First-principles data

compound & symmetry & system & method & remark & result \\
\hline
orthorhombic Al$_2$PAs & Pmn2$_1$ & - & rev-vdW-DF2 & doubtful & directionally averaged hole effective mass (harmonic mean) 0.455 mₑ \\
monoclinic Al$_2$In$_3$P$_4$Sb & Cm & - & PBEsol & - & directionally averaged hole effective mass (harmonic mean) 0.316 mₑ \\
trigonal Sn$_4$ZrS$_{10}$ & P$\bar{3}$m1 & - & LDA & - & directionally averaged hole effective mass (harmonic mean) 0.933 mₑ \\
B3P2As & Cm & - & LDA & - & directionally averaged hole effective mass (harmonic mean) 0.351 mₑ \\
YAl4N5 & Immm & - & AM05 & - & directionally averaged hole effective mass (harmonic mean) 0.443 mₑ \\
Mg5Zn2O7 & C2/m & +4.5% uniaxial strain along [010] & r2SCAN+D4 & - & directionally averaged hole effective mass (harmonic mean) 2.124 mₑ \\
rhombohedral InScO$_3$ & R32 & +2% equibiaxial strain in (0001) & optB86b-vdW & - & directionally averaged hole effective mass (harmonic mean) 1.532 mₑ \\
rhombohedral GaAlO$_3$ & R3c & - & PBEsol & - & directionally averaged hole effective mass (harmonic mean) 1.477 mₑ \\
GeSe2 & Fdd2 & +1.5% biaxial strain in the (001) plane & r2SCAN & doubtful & directionally averaged hole effective mass (harmonic mean) 3.071 mₑ \\
MgZn2In2O6 & R3m & +2.4% biaxial strain in the (0001) plane, other dimensions held & TPSS & doubtful & directionally averaged hole effective mass (harmonic mean) 1.421 mₑ \\
MgCu2TiTe4 & I-4 & - & PBE & doubtful & directionally averaged hole effective mass (harmonic mean) 0.839 mₑ \\
orthorhombic SnGeSi$_2$O$_8$ & Pmmm & +0.5% uniaxial strain parallel to [010] & PBEsol & - & directionally averaged hole effective mass (harmonic mean) 1.345 mₑ; strain energy 0.256 meV atom⁻¹; σ$_{uniaxial}$ (tensile > 0) 2.102 GPa \\